transition-state theory on rev-vdW-DF2//r2SCAN+rVV10 predicts that the reaction O-[C4H12NSi]* + Hf(NO3)4 → O-Hf(NO3)3* + [C4H12NSi]NO3 at a full inhibitor layer of bis(dimethylamino)dimethylsilane (bound by SiMe2(NMe2)2 + H* → SiC4H12N* + C2H7N; 2.1 per nm²) on amorphous SiO2 with 4.1 OH/nm² (supercell area 1.45 nm², p_gas = 10 Pa) (remark: not checked against measurements; one patch of a glass that a learned potential made; the slab has a lower form; with estimated vibrations) has a log10 of net reaction events per site per second at 150 °C, disregarding competing reactions of -27.3, a log10 of net reaction events per site per second at 250 °C, disregarding competing reactions of -22.5 and a log10 of net reaction events per site per second at 350 °C, disregarding competing reactions of -19.3.
r2SCAN+rVV10 predicts that amorphous Al2O3 with 7.2 OH per nm² (remark: one small patch, and a learned potential made the glass; the surface is metastable, as it has a lower form; a thin slab's edges, which may be those of its other face) has a vacuum-aligned VBM energy of -6.72 eV and a conduction band minimum relative to the vacuum level of -2.13 eV.
transition-state theory on optB88-vdW//r2SCAN+rVV10 predicts that the reaction Hf(NMe2)4 → C8H23HfN4* + H* (by C-H scission; Hf(NMe2)4 = tetrakis(dimethylamido)hafnium) at a full inhibitor layer of 3-hexyne (bound by hexyne → C6H9* + ½ H2; 3.3 per nm²) on bare (110) face of molybdenum (supercell area 1.54 nm², p_gas = 10 Pa) (remark: not checked against measurements; a product has no bond to the surface, and might desorb; with estimated vibrations) has a log10(k_−1/s⁻¹) for the reverse step at 250 °C of -2.5.
r2SCAN-D4//ωB97X-D3(BJ) gives the gas-phase dissociative electron attachment e⁻ + PhSH → Ph + SH⁻ (parent molecule: benzenethiol) (remark: not checked against measurements) a thermochemical threshold at 0 K of 1.32 eV.
scalar-relativistic CCSD(T) gives the Mg + Ir system (two neutral atoms in free space) (lowest state found, E(AB) − E(A) − E(B)) (remark: not checked against measurements; lacks spin-orbit coupling, which matters here) a pair potential V(r) at r = 1.5 Å of 11.94 eV, a pair potential V(r) at r = 1.6 Å of 7.549 eV, a pair potential V(r) at r = 2 Å of 0.494 eV and a pair potential V(r) at r = 2.2 Å of -0.775 eV.
r2SCAN+rVV10 predicts that MoF6 adsorbed on the amorphous InGaZnO4 surface carrying 6.9 OH per square nanometre (coverage 0.86 per nm², reacted: MoOF6 (with O from the surface, on In and Zn)) (remark: not checked against measurements; one small patch, and a learned potential made the glass; the surface is metastable, as it has a lower form; other products may be lower) has a reactive adsorption energy relative to the gas-phase molecule (negative = exothermic) of -2.56 eV.
r2SCAN+rVV10 predicts that initially bare rutile TiO2(110), after adsorbing 0.9 HF per nm² (1.15 nm² cell) (remark: sensitive to the slab's thickness) has a mean net atomic charge (Bader) before modification, surface O that gains 1 added H neighbours of -1.04 e, a mean Bader charge of surface O bonded to 1 added H, after modification of -1.23 e, a mean O–Ti back-bond length before modification, for back bonds that stay intact, surface O bonded to 1 of the added H of 1.817 angstrom and a ⟨d(O–Ti)⟩ of the intact back bonds after modification for surface O bonded to 1 of the added H atoms of 2.012 angstrom.
r²SCAN predicts that Pca2_1 Hf0.5Zr0.5O2:Ge with 6.25% Ge on the cation sublattice and 3.12% uncompensated O vacancies on the O sublattice (zero external stress, one special quasi-random Hf15Zr15Ge2O62 cell, domain-wall-free switching with interchange of the spacer and polar layers) (remark: not checked against measurements) has an energy barrier for polarization reversal of 60.9 meV per formula unit, an energy offset of the reversed-polarization state from the starting state, without dopant migration of 35.6 meV per formula unit and a c-axis spontaneous polarization, half the polarization change on switching of 40.6 μC cm⁻².
r2SCAN+rVV10 predicts that polar orthorhombic Hf0.5Zr0.5O2 (space group 29) with cation-site Y at 6.25% and compensating O vacancies on 1.56% of the O sublattice ((001)-oriented film at +3% biaxial strain, single Hf15Zr15Y2O63 special quasirandom structure) has an effective coordination number (ECN) of O of 3.2 and an average length of bonds to O of 2.153 angstrom.
PBEsol ΔSCF on r2SCAN geometries gives V_Zn in wurtzite ZnO [P63mc] (charge -2, atom: Zn with 4 O at 1.88 to 2.02 Å, 3.2 Å from the defect) (remark: such values missed their lab check, which had only other elements) a ΔEB(Zn 2p) relative to the perfect crystal of -0.96 eV.
r²SCAN gives slip on (001) with slip vector [010] in NiSi (nickel silicide) [Pnma] (slip between adjacent atomic layers 0.93 Å apart, cell setting with b < a < c) (remark: not checked against measurements) an unstable stacking-fault energy, relaxed only along the normal of 2021 mJ/m², a normalized displacement at the GSFE curve maximum, with atoms relaxed only normal to the fault plane of 0.5 and a maximum restoring stress, relaxation along the plane normal only of 22.01 GPa.
transition-state theory with Eckart tunneling on PBE0-D3(BJ)//ωB97X-D3(BJ) predicts that the gas-phase reaction Al(CH3)3 + cyclo[OSiH2OSiH2OSiH2OSiH2] → Al(OSiH2OSiH2OSiH2OSiH2CH3)(CH3)2 (second reactant: a molecular model of a siloxane ring of four Si; surface modeled: silica) (remark: not checked against measurements) has a log10 rate constant (cm3 molecule-1 s-1, 100 °C, high-P limit) of -19.2, a log10 rate constant (cm3 molecule-1 s-1, 200 °C, high-P limit) of -18.5, a log10 rate constant (cm3 molecule-1 s-1, 300 °C, high-P limit) of -18.0 and a log10 rate constant (cm3 molecule-1 s-1, 400 °C, high-P limit) of -17.6.
r²SCAN predicts that a Ga atom (neighbours O at 1.86, 1.88, 1.91, 2.02 and 2.06 Å; nearest metal Ga at 2.90 Å; 4.49 Å from the defect) at an O vacancy holding one H (charge 0; as H on metal; the missing O was bonded to 3 Ga; nearest metals Ga at 1.4 Å, Ga at 1.8 Å, Ga at 2.6 Å, Ga at 3.4 Å and Ga at 3.5 Å) in am-Ga2O3 (remark: a learned potential made the glass; this form is never the stable one in HSE06) has a s-like net spin within the atom's PAW radius of 0.002 electrons, a p component of the local spin magnetization in the PAW sphere of 0.003 electrons and a d spin density integrated over the atom's PAW sphere of 0.002 electrons.
ωB97M-V/C-PCM//B3LYP-D4 gives the aqueous cleavage of the Si-O bond of Si(OSiH3)2(CH3)-OSiH3 (a cluster model of a low-k organosilicate) by H2O2 (keeping its O-O bond) (3 further explicit waters, etchant at 1 mol/L, associative path) (remark: this method missed its lab check; in ωB97M-V/SMD it lies below a neighboring minimum, so is no barrier from that side) a Gibbs activation energy ΔG‡ of TS1 measured from the separate reactants (2 H transfers with formation of the Si-O bond, 25 °C) of 113.7 kJ/mol and a ΔG‡ of TS2 (Si–O scission with 2 H transfers, 25 °C) measured from the separated reactants of 116.0 kJ/mol.
ωB97M(2)//PBE0-D3(BJ) gives the gas-phase reaction MoOF2 → MoF2 + O (remark: not checked against measurements) an enthalpy change for the reaction at 298 K of 678.3 kJ/mol.
optB88-vdW//rev-vdW-DF2 predicts that the reaction SiH2Cl2* → SiHCl2* + H* on Co/Si-terminated CoSi(100) precovered with 8.5 Cl per nm² (1.17 nm² cell) (remark: the same calculation in rev-vdW-DF2 missed its lab check on clean surfaces' barriers; the surface itself rearranges; the layer rearranges into a higher form than its reference, and a lower one may exist; the products may have a lower form, or attract; getting through the layer probably has a higher barrier; the top lies below the separated reactants or products) has a reverse activation energy relative to the separately adsorbed products of -0.22 eV.